elemental silver, (311) slab, 12.2 Å film / HSE06 (remark: doubtful: it includes the strain energy of another functional's geometry) / surface energy 0.9 J/m² [experiment: Ag (Fm-3m): mean surface energy 1.14 J/m² (crystal-vapour)]
La4P3F in Cmmm, Se substituting for P (site 2 of 2), 1 in 12 / PBEsol / substitution energy -0.8 eV
cubic yttrium hexaboride in Pm-3m, cubic, (110) slab, 14.4 Å film / MACE-MPA-0 (machine-learned potential) / surface energy 2.1 J/m²
LT-PtTiGe, Ru substituting for Ti (RuTi), 1 in 8 / PBEsol (remark: doubtful: the cell isn't fully relaxed) / net spin moment of the cell 0.000 μB / largest spin moment on one atom 0.000 μB
orthorhombic Al₃GaBAs₅ in Imm2, orthorhombic / HSE06 / calculated band gap 1.5 eV
monoclinic Zr₃HfCl₈ in Cm, monoclinic / rVV10 / mean distance from Zr to its 6 nearest neighbours 2.633 Å / mean distance from Hf to its 6 nearest neighbours 2.609 Å
hexagonal Al₃Mg₂B₁₀ in P6/mmm, hexagonal, P substituting for B (PB) (site 2 of 3), 10% P / r2SCAN+D4 / density of states within about 0.4 eV of the Fermi level 0.113 states/eV per atom
orthorhombic Zn₃Au₂ in Fdd2, orthorhombic / HSE06 / calculated band gap 0.0 eV
Hf5ZrCo4 in P4/mmm, Ni substituting for Co (14-fold site), 1 in 16 / r2SCAN / density of states within about 0.4 eV of the Fermi level 0.635 states/eV per atom / spin polarisation near the Fermi level 22.76 % / net spin moment of the cell 14.53 μB / largest spin moment on one atom 1.373 μB
rhombohedral Mo₂VTi₂ in R-3m, rhombohedral / PBEsol (remark: without LO-TO splitting) / highest zone-center phonon frequency 269 cm⁻¹
tetragonal GaIn₂P₂As in I-4m2, tetragonal, (100) slab, 6.1 Å film / HSEsol / electron affinity 4.6 eV
triclinic Ge₆TeSe₃S₂ in P1, triclinic / rev-vdW-DF2 / formation energy -0.3 eV per atom